A neutral Zr antisite on the Cu site in ZrRhCuSi2 (space group I-4m2) (25-atom cell) was studied in rMS-RPBEl, where its density of states within about 0.4 eV of the Fermi level equals 0.338 states/eV per atom. A neutral missing Ni atom (site 2 of 5) in Co3Ni5 (space group Pmm2) (32-atom cell) was studied in r²SCAN, where its density of states within about 0.4 eV of the Fermi level equals 0.998 states/eV per atom, its spin polarisation near the Fermi level equals -72.62 %, its net spin moment of the cell equals 36.39 μB and its largest spin moment on one atom equals 1.986 μB. Within LDA, neutral N in an interstitial position in TaFe4In (space group F-43m) (24-atom cell) is found to have a density of states within about 0.4 eV of the Fermi level of 1.021 states/eV per atom, a spin polarisation near the Fermi level of -15.13 %, a net spin moment of the cell of 20.13 μB and a largest spin moment on one atom of 1.580 μB. Hf on the Zr site in MgZr3N (space group Pm-3m) (1 in 24) was studied in PBEsol, where its density of states within about 0.4 eV of the Fermi level equals 0.544 states/eV per atom. Na substituting for Zr (site 1 of 2) in Hf3Zr4TaN8 (space group R-3m) (1 in 8) was studied in HSEsol, where its density of states within about 0.4 eV of the Fermi level equals 0.235 states/eV per atom. AgZn2Ga (space group R3m) was studied in LDA, where its density of states within about 0.4 eV of the Fermi level equals 0.283 states/eV per atom. Within SOGGA, Cd on the Mg site in MgNbGa2 (space group P4/mmm) (1 in 8) is found to have a density of states within about 0.4 eV of the Fermi level of 0.569 states/eV per atom. Within LDA, Ge2Te3 (space group P-31m) is found to have a density of states within about 0.4 eV of the Fermi level of 0.399 states/eV per atom. Within r²SCAN, a neutral missing Ga atom in Ta5GaSi2 (space group I4/mcm) (32-atom cell) is found to have a density of states within about 0.4 eV of the Fermi level of 0.397 states/eV per atom. SrCaPd4Sn2 (space group P-6m2) was studied in PBEsol, where its density of states within about 0.4 eV of the Fermi level equals 0.483 states/eV per atom. Within PBEsol, Sc substituting for Ca (10-fold site) in Ca5Pt2 (space group P-1) (1 in 20) is found to have a density of states within about 0.4 eV of the Fermi level of 0.601 states/eV per atom. CsGaP (space group Immm) was studied in optPBE-vdW, where its density of states within about 0.4 eV of the Fermi level equals 0.223 states/eV per atom. A neutral missing W atom in TaW2 (space group I4/mmm) (27-atom cell) was studied in optB88-vdW, where its density of states within about 0.4 eV of the Fermi level equals 0.538 states/eV per atom. Rh5Ge2Si (space group Pbam) was studied in r²SCAN, where its density of states within about 0.4 eV of the Fermi level equals 0.490 states/eV per atom. Within r2SCAN+rVV10, a neutral missing Se atom (next to 1 Nb and 2 Ta) in TaNb2WSe8 (space group Pmm2) (24-atom cell) is found to have a density of states within about 0.4 eV of the Fermi level of 0.412 states/eV per atom. Within HSE06, Hf substituting for Ca in Ba3CaAu (space group R-3m) (1 in 7) is found to have a density of states within about 0.4 eV of the Fermi level of 1.175 states/eV per atom.